According to HSE, tetragonal Pb2HfTiO6 [P4mm, #99] has a calculated band gap of 3.56 eV.
At the GGA-PBE level, hexagonal BaCaMn2O6 [P-6m2, #187] (remark: not the ground state) shows an energy of formation of -2.19 eV per atom.
At the GGA-PBEsol level, InAl5As6 [P3m1] (+2.4% shear strain between [1-100] and [11-20]) (remark: doubtful) shows a static permittivity of 12.5.
At the GGA-PBEsol level, orthorhombic CoCu [Pmmn, #59] shows a lowest optical phonon at the zone centre (negative if imaginary) of 137.2 cm⁻¹.